First-principles data

1. rhombohedral ordered ZrBr0.5Cl0.5 [R3m, no. 160], temperature: 900, doping: 20: scattering in proportion to the density of states in r²SCAN with spin-orbit coupling thermopower at 900 K for electron doping of 10²⁰ cm⁻³ in the DOS scattering model 76 μV K⁻¹, S (p = 10²⁰ cm⁻³, T = 900 K, τ⁻¹ ∝ DOS) 70 μV K⁻¹